WTi3O8 (C222) was studied in revPBE (remark: doubtful), where its density of electronic states g(E) within roughly 0.4 eV on either side of the Fermi level equals 0.496 states/eV per atom and its degree of spin polarisation around EF equals 41.89 %.
Within PBE+D3(BJ), InSbTe3 (R3m) (remark: doubtful) is found to have a density of electronic states g(E) within roughly 0.4 eV on either side of the Fermi level of 0.251 states/eV per atom.
Within DFT-PBE, a neutral Ti-on-Hf antisite in HfTiSi4 (P2/c) (24-atom cell) is found to have a density of electronic states g(E) within roughly 0.4 eV on either side of the Fermi level of 0.349 states/eV per atom.
A neutral O interstitial in Hf3CN2 (I4/mmm) (30-atom cell) was studied in PW91, where its density of electronic states g(E) within roughly 0.4 eV on either side of the Fermi level equals 0.209 states/eV per atom.
Within LAK, B2 cobalt aluminide is found to have a density of electronic states g(E) within roughly 0.4 eV on either side of the Fermi level of 0.426 states/eV per atom.
HfWN2 (P-6m2) was studied in DFT-r2SCAN, where its density of electronic states g(E) within roughly 0.4 eV on either side of the Fermi level equals 0.143 states/eV per atom.
A neutral S vacancy (V(S)) (site 5 of 7) in Mo3ReS7Te (P3m1) (calculated in a cell of 36 atoms) was studied in rVV10, where its density of electronic states g(E) within roughly 0.4 eV on either side of the Fermi level equals 0.263 states/eV per atom.
W2Ni3Si (P6_3/mmc) was studied in DFT-PBE, where its density of electronic states g(E) within roughly 0.4 eV on either side of the Fermi level equals 0.938 states/eV per atom.
A neutral Au vacancy in NaAu2 (I41/amd) (under -0.5% of biaxial strain in the (001) plane, 24-atom cell) was studied in PBE+D4, where its density of electronic states g(E) within roughly 0.4 eV on either side of the Fermi level equals 0.272 states/eV per atom.
Within r2SCAN+D3(BJ), a B dopant on a C site (B(C)) in LiC6 (P6/mmm) (with 5.56% boron) is found to have a density of electronic states g(E) within roughly 0.4 eV on either side of the Fermi level of 0.143 states/eV per atom.
Within SCAN, Ta2NbIr (Fm-3m) is found to have a density of electronic states g(E) within roughly 0.4 eV on either side of the Fermi level of 0.448 states/eV per atom.
Within DFT (LDA), a neutral Y vacancy (V(Y)) in α-yttrium trialuminide (calculated in a cell of 24 atoms) is found to have a density of electronic states g(E) within roughly 0.4 eV on either side of the Fermi level of 0.430 states/eV per atom.